{"compound": "LaYTl₂Te₂S₂", "space_group": "P2/m, no. 10", "method": "BEEF-vdW", "remark": "doubtful: the cell and its end members may not have kept one structure", "ΔE_mix vs. P2/m LaYTl₂S₄ and P2/m LaYTl₂Te₄ [meV/atom]": 75.04}